Calculated properties

Crystal, Symmetry, Case, Method, Remark, Heat of formation [eV per atom], experimental value
monoclinic In₃Ga₃AsP₅, Cm, -, PBEsol, -, -0.25, -
rhombohedral BiSbSeTe₂, R3m, -, SevenNet-l3i5+D3(BJ) (machine-learned potential), -, -0.26, -
cubic NaAg₃Li₄Se₄, P-43m, -, PBE, -, -0.77, -
orthorhombic ScAlN₂, Pmmn, -, LAK, doubtful: it includes the strain energy of another functional's geometry, -1.62, -
orthorhombic Al₂PAs, Pmc2₁, -, WC, doubtful: it includes the strain energy of another functional's geometry, -0.52, -
hexagonal Ta₉FeCoS₆, P-6, -, PBE, doubtful, -0.74, -
monoclinic TaVH, Cm, -, PBEsol, -, -0.18, -
rhombohedral MgZnSi₂O₆, R3, -, PBE, -, -2.40, -
tetragonal Cs₂Au₂I₅Cl, I4mm, -, PBE, -, -0.89, -
rhombohedral ScGa₃O₆, R3, -, r2SCAN, -, -2.51, -
tetragonal Ni₁₂AlGaSi₂, I4/mmm, -, PBEsol, doubtful: it includes the strain energy of another functional's geometry, -0.45, -
Cd2MgZnS3Te, Pm, -, PBEsol, -, -0.77, -
Bi₅SbSe₉, -, atomically thin sheet, PBEsol, -, -0.34, -
ZrPtS2Se2, Pm, "sheet, 1 layer", r2SCAN+D3(BJ), -, -0.92, -
monoclinic InGa₅As₆, Cm, -, PBE, -, -0.32, -
trigonal strontium digermanide, -, -, r2SCAN, -, -0.56, -
SrSnO3, Imma, -, PBE, -, -2.08, -
rhombohedral Sc₄O₃S₃, R32, -, SevenNet-l3i5 (machine-learned potential), -, -2.52, -
MgCdZn2SeS3, Cm, -, PET-OMat-S (machine-learned potential), -, -0.88, -
tetragonal HfZr₂N₃, I4/mmm, -, LDA, doubtful: it includes the strain energy of another functional's geometry, -2.16, -
Al₄InGaSe₆, -, atomically thin sheet, MACE-MPA-0+D3(BJ) (machine-learned potential), -, -0.59, -
tetragonal CuSnO₂, P4mm, "atomically thin sheet, 1-layer", SevenNet-l3i5 (machine-learned potential), doubtful: it includes the strain energy of another functional's geometry, -0.83, -
orthorhombic Cr₃CoS₄Br₄, Amm2, -, rev-vdW-DF2, -, -0.81, -
quartz-type germanium oxide, -, -, PBEsol, -, -1.63, formation enthalpy -1.904 eV/atom (quartz type)